DFT results

In₃AlPAs₃ (R3m, rhombohedral), uniaxially strained by +3% along [11̄00], zero transverse strain; DFT (r2SCAN); E(ε) − E(0): 8.174 meV per atom; σ_uniaxial (tensile > 0): 3.245 GPa
zinc hexafluorozirconate (R3̄, rhombohedral), +0.8% [0001] uniaxial strain; DFT (PBEsol); E(ε) − E(0): 0.154 meV per atom; σ_uniaxial (tensile > 0): 0.384 GPa
tetragonal PbTiO3 (P4mm), +2% biaxial strain in the (100) plane; PET-OMAD-S+D3(BJ) (machine-learned potential); E(ε) − E(0): 5.565 meV per atom; average of the two in-plane principal stresses (tension taken as positive): 3.455 GPa
Hf2S (P63/mmc), +1.2% uniaxial strain along [11-20]; optPBE-vdW; E(ε) − E(0): 1.163 meV per atom; σ_uniaxial (tensile > 0): 1.730 GPa
Zn₅Se₃STe (Cm, monoclinic), +1% biaxial strain parallel to (001); CHGNet 0.3.0 (machine-learned potential); E(ε) − E(0): 0.645 meV per atom; average of the two in-plane principal stresses (tension taken as positive): 0.436 GPa
zinc blende magnesium telluride, +0.8% biaxial strain parallel to (001); DFT (PBEsol); E(ε) − E(0): 0.437 meV per atom; average of the two in-plane principal stresses (tension taken as positive): 0.260 GPa
4H-SiC (P63mc), -3.6% biaxial strain in the (0001) plane; DFT (r2SCAN); E(ε) − E(0): 57.13 meV per atom; average of the two in-plane principal stresses (tension taken as positive): -26.27 GPa
Al₂GeSe (I4̄2d, tetragonal), +3% equibiaxial strain in (001), other strain components zero; SevenNet-0 (machine-learned potential); E(ε) − E(0): 13.11 meV per atom; average of the two in-plane principal stresses (tension taken as positive): 2.639 GPa